First-principles data

Si dangling bond (backed by two Si and one Ge) with N in place of the Si near the interface of HfO2/SiO2 on Si0.75Ge0.25(001) strained to Si, 0.5 Å from interface 1 into the Si0.75Ge0.25, whose upper (001) face abuts SiO2; HSE06 (remark: one site in one model); spin-only total magnetic moment of the supercell, charge state -1: 1 Bohr magnetons; d_min of the N atom (bond to Si, q = -1): 1.73 Å; q_IAO(N), charge state -1: -1.02 e; highest Hirshfeld atomic spin density, on Ge, q = -1: 0.32 Bohr magnetons
Sb substituting for Se in free-standing monolayer 2H-WSe2; HSE06 (remark: the spin is unsure; such sites, shapes and spins missed their lab check); total magnetic moment (spin only) in charge state +1: 2 Bohr magnetons
free-standing 2H-MoTe2 monolayer with an adsorbed H atom; HSE06 (remark: the same atoms are lower as another defect; the spin is unsure; may be a broken-symmetry spin state; such sites, shapes and spins missed their lab check); total magnetic moment (spin only) in charge state -1: 0.0 Bohr magnetons
an O vacancy with added N near the interface of amorphous SiO2 on amorphous InGaZnO4 (model 2), 1.2 Å into the amorphous InGaZnO4 from interface 1; HSE06 (remark: one site in one model); spin-only total magnetic moment of the supercell, charge state +1: 0.00 Bohr magnetons; d_min of the N atom (bond to O, q = +1): 1.5 Å; q_IAO(N), charge state +1: -0.90 e
O vacancy near the interface of a HfO2 and SiO2 bilayer on Si(001), HfO2 outermost, 2.6 Å into amorphous SiO2 from interface 4, the lower (001) face of Si against SiO2, site bonded to 2 Si; HSE06 (remark: one site in one model); spin-only total magnetic moment of the supercell, charge state +2: 0.00 Bohr magnetons; shortest Si···Si separation across the vacancy, charge state +2: 5.32 Å
O vacancy with added 2 H near the interface of HfO2 on Si(001), 0.3 Å into the amorphous HfO2 from interface 1, the upper (001) face of Si against HfO2; HSE06 (remark: one site in one model); spin-only total magnetic moment of the supercell, charge state 0: 0.00 Bohr magnetons
O_i near the a-Al2O3/a-InGaZnO4 interface, site in a-InGaZnO4 at 1.5 Å from interface no. 1, bound to 1 O in the +2 state and to 1 Al plus 1 Ga in the -2 state; HSE06 (remark: one site in one model); spin-only total magnetic moment of the supercell, charge state +1: 1 Bohr magnetons; shortest interatomic distance from the O atom to a bonded neighbor, O, charge state +1: 1.301 Å; q_IAO(O), charge state +1: -0.15 e; highest Hirshfeld atomic spin density, on O, q = +1: 0.52 Bohr magnetons
V_N near the interface of coherently strained Al0.25Ga0.75N on GaN(0001), 3.5 Å inside Al0.25Ga0.75N, measured from interface 1 with the Ga-polar (0001) face of GaN, bonded to 1 Al and 3 Ga; HSE06 (remark: one site in one model); spin-only total magnetic moment of the supercell, charge state -1: 0.00 Bohr magnetons; shortest Ga···Ga separation across the vacancy, charge state -1: 2.66 Å
an O vacancy near the interface of amorphous HfO2 on amorphous Al2O3, 3.0 Å into the amorphous HfO2 from interface 2, at a site bonded to 2 Hf; HSE06 (remark: one site in one model); spin-only total magnetic moment of the supercell, charge state +1: 1 Bohr magnetons; shortest Hf···Hf separation across the vacancy, charge state +1: 4.03 Å; highest Hirshfeld atomic spin density, on Hf, q = +1: 0.46 Bohr magnetons
magnesium atom replacing indium in a free-standing InSe monolayer; HSE06 (remark: such sites, shapes and spins missed their lab check); total magnetic moment (spin only) in charge state -1: 0.0 Bohr magnetons; minimum Mg–Se distance for defect charge -1: 2.59 Å; Bader charge of the Mg atom in charge state -1: 1.57 e
interstitial H near the Si(110)/SiO2 interface, z = 5.2 Å into a-SiO2 (z = 0 at interface 2), nearest bonded atoms 1 O at q = +1 and 1 Si at q = -1; HSE06 (remark: one site in one model); spin-only total magnetic moment of the supercell, charge state 0: 1 Bohr magnetons; q_IAO(H), charge state 0: 0.00 e; highest Hirshfeld atomic spin density, on H, q = 0: 0.80 Bohr magnetons
Ge vacancy close to the interface of a Si0.75Ge0.25 epilayer pseudomorphically strained to Si(001), Si0.75Ge0.25 side of interface 1, depth 0.7 Å, 4 Si first neighbours; HSE06 (remark: one site in one model); spin-only total magnetic moment of the supercell, charge state +2: 0.00 Bohr magnetons; shortest Si···Si separation across the vacancy, charge state +2: 3.68 Å
an O vacancy near the interface of amorphous HfO2 on amorphous InGaZn4O7, 2.9 Å into the amorphous InGaZn4O7 from interface 2, at a site bonded to 1 Ga + 3 Zn; HSE06 (remark: one site in one model); spin-only total magnetic moment of the supercell, charge state +2: 0.00 Bohr magnetons; shortest Zn···Zn separation across the vacancy, charge state +2: 3.45 Å
interstitial O near the interface of Si4O5N2 on Si(001), 0.8 Å into the Si from interface 2, bonded to 2 Si at charge 0; HSE06 (remark: one site in one model); spin-only total magnetic moment of the supercell, charge state 0: 0.00 Bohr magnetons; d_min of the O atom (bond to Si, q = 0): 1.601 Å; q_IAO(O), charge state 0: -0.90 e
one F atom on free-standing graphene with a single C vacancy, at the transition state for passing through; HSE06-D3(BJ) on r²SCAN+rVV10 geometries; total spin magnetic moment: 1 Bohr magnetons
a regular C-C bond near the interface of SiO2 on the polar faces of 4H-SiC (model 4), 1.1 Å into the 4H-SiC from interface 1, the Si face, (0001), of 4H-SiC against SiO2, at a site bonded to 1 C + 3 Si; HSE06 (remark: one site in one model); spin-only total magnetic moment of the supercell, charge state -1: 1 Bohr magnetons; shortest C···C separation across the vacancy, charge state -1: 1.53 Å; highest Hirshfeld atomic spin density, on C, q = -1: 0.48 Bohr magnetons
Sn_Zn with added H near the a-Al2O3/a-InGaZn4O7 interface, 0.3 Å from interface 1 on the amorphous InGaZn4O7 side; HSE06 (remark: one site in one model; its depth differs with its charge); spin-only total magnetic moment of the supercell, charge state +3: 0.00 Bohr magnetons
intralayer Mn interstitial in free-standing monolayer 2H-WS2; HSE06 (remark: the same atoms are lower as another defect; may be a broken-symmetry spin state; such sites, shapes and spins missed their lab check); total magnetic moment (spin only) in charge state 0: 1 Bohr magnetons; total magnetic moment (spin only) in charge state -1: 2 Bohr magnetons; total magnetic moment (spin only) in charge state -2: 1 Bohr magnetons
an adatom of Sb on free-standing monolayer 1T-SnSe2; HSE06 (remark: a carrier spreads over the cell; such sites, shapes and spins missed their lab check); total magnetic moment (spin only) in charge state 0: 1 Bohr magnetons; minimum Sb–Se distance for defect charge 0: 2.73 Å; height of the Sb atom above the outermost atomic plane (q = 0): 0.69 Å; Bader charge of the Sb atom in charge state 0: 0.76 e
Al2O3/Si(001) interface with a nearby oxygen vacancy, depth 6.7 Å in a-Al2O3 from interface 1, top Si(001) face/Al2O3, site bound to 3 Al; HSE06 (remark: one site in one model); spin-only total magnetic moment of the supercell, charge state +1: 1 Bohr magnetons; shortest Al···Al separation across the vacancy, charge state +1: 2.79 Å; highest Hirshfeld atomic spin density, on Al, q = +1: 0.33 Bohr magnetons
Ag_i near the a-HfO2/a-In3GaZn2O8 interface, 0.5 Å into the amorphous In3GaZn2O8 from interface 2, bonded to 4 O at charge +3, bonded to 3 O + 1 Zn at charge +1; HSE06 (remark: one site in one model); spin-only total magnetic moment of the supercell, charge state +2: 1 Bohr magnetons; d_min of the Ag atom (bond to O, q = +2): 2.055 Å; q_IAO(Ag), charge state +2: 1.06 e; highest Hirshfeld atomic spin density, on Ag, q = +2: 0.44 Bohr magnetons
Ga3≡N• dangling bond near the Al2O3/GaN(0001) interface, 1.2 Å from the Al2O3/N-face GaN(000-1) interface (interface 2), on the GaN side; HSE06 (remark: one site in one model); spin-only total magnetic moment of the supercell, charge state 0: 1 Bohr magnetons; d_min of the N atom (bond to Ga, q = 0): 1.937 Å; q_IAO(N), charge state 0: -0.57 e; highest Hirshfeld atomic spin density, on N, q = 0: 0.77 Bohr magnetons
As vacancy near the Al2O3/cation-terminated In0.5Ga0.5As(001) interface, (2 Ga, 2 In)-coordinated site in In0.5Ga0.5As, d = 1.9 Å from interface 2, lower cation-terminated (001) face in contact with Al2O3; HSE06 (remark: one site in one model); spin-only total magnetic moment of the supercell, charge state 0: 1 Bohr magnetons; shortest Ga-In distance across the vacancy in charge state 0: 2.72 Å; highest Hirshfeld atomic spin density, on In, q = 0: 0.37 Bohr magnetons
dangling bond on twofold Si-coordinated N with H added near the Si2N2O/Si(001) interface, 0.4 Å from interface 1 on the amorphous Si2N2O side; HSE06 (remark: one site in one model; its depth differs with its charge); spin-only total magnetic moment of the supercell, charge state +2: 0.00 Bohr magnetons
an O vacancy near the interface of SiO2 on Si0.75Ge0.25(110) strained to Si, 3.4 Å into the amorphous SiO2 from interface 2, at a site bonded to 2 Si; HSE06 (remark: one site in one model); spin-only total magnetic moment of the supercell, charge state +1: 1 Bohr magnetons; shortest Si···Si separation across the vacancy, charge state +1: 4.06 Å; highest Hirshfeld atomic spin density, on Si, q = +1: 0.65 Bohr magnetons
V_O + F near the interface of a-Al2O3 on a-In3GaZn2O8, 0.4 Å from interface 1 on the amorphous In3GaZn2O8 side; HSE06 (remark: one site in one model); spin-only total magnetic moment of the supercell, charge state +1: 0.00 Bohr magnetons; d_min of the F atom (bond to Al, q = +1): 1.945 Å; q_IAO(F), charge state +1: -0.60 e
an O vacancy with added N near the interface of amorphous HfO2 on amorphous In2O3, 1.3 Å into the amorphous In2O3 from interface 1; HSE06 (remark: one site in one model); spin-only total magnetic moment of the supercell, charge state -1: 0.00 Bohr magnetons; d_min of the N atom (bond to In, q = -1): 2.066 Å; q_IAO(N), charge state -1: -0.95 e
near-interface O vacancy with 2 incorporated H atoms in an amorphous Al2O3/bixbyite In2O3(001) stack, located in bixbyite-type In2O3 at a distance of 0.0 Å from interface 1; HSE06 (remark: one site in one model); spin-only total magnetic moment of the supercell, charge state 0: 0.00 Bohr magnetons
Ga3≡N• dangling bond near the Si3N4/polar GaN interfaces, 1.0 Å from the Si3N4/N-face GaN(000-1) interface (interface 2), on the GaN side; HSE06 (remark: one site in one model); spin-only total magnetic moment of the supercell, charge state -1: 0.00 Bohr magnetons; d_min of the N atom (bond to Ga, q = -1): 1.841 Å; q_IAO(N), charge state -1: -0.93 e
Ga3≡N• dangling bond near the SiO2/GaN(1-100) interface, GaN side of interface 2, d = 0.9 Å; HSE06 (remark: one site in one model); spin-only total magnetic moment of the supercell, charge state 0: 1 Bohr magnetons; d_min of the N atom (bond to Ga, q = 0): 1.93 Å; q_IAO(N), charge state 0: -0.56 e; highest Hirshfeld atomic spin density, on N, q = 0: 0.79 Bohr magnetons
Si on Se's site in free-standing monolayer 2H-MoSe2; HSE06 (remark: such sites, shapes and spins missed their lab check); total magnetic moment (spin only) in charge state +1: 1 Bohr magnetons; minimum Si–Mo distance for defect charge +1: 2.37 Å; Bader charge of the Si atom in charge state +1: 0.40 e; total magnetic moment (spin only) in charge state 0: 0.0 Bohr magnetons; minimum Si–Mo distance for defect charge 0: 2.36 Å; Bader charge of the Si atom in charge state 0: 0.43 e
an N vacancy near the interface of Si3N4 on the polar faces of Al0.25Ga0.75N, 4.0 Å into the amorphous Si3N4 from interface 2, the N face, (000-1), of Al0.25Ga0.75N against Si3N4, at a site bonded to 3 Si; HSE06 (remark: one site in one model); spin-only total magnetic moment of the supercell, charge state 0: 1 Bohr magnetons; shortest Si···Si separation across the vacancy, charge state 0: 2.47 Å; highest Hirshfeld atomic spin density, on Si, q = 0: 0.33 Bohr magnetons